According to HSE06@PBE, ordered ZnS0.5Se0.5 in P3m1 ((0001) biaxial strain, ε = +1.5%) has a calculated bandgap of 2.36 eV.
According to PW91, InTlAlAs3 in Cm has a calculated bandgap of 0.00 eV.
At the PBE0@PBE level, an ultrathin sheet of tungsten disulfide shows a calculated bandgap of 3.13 eV.
According to revTPSS, ordered Mg0.5Cd0.25Zn0.25O in P4/mmm (remark: doubtful: the gap is so narrow that the bands may be crossed or inverted) has a calculated bandgap of 0.11 eV.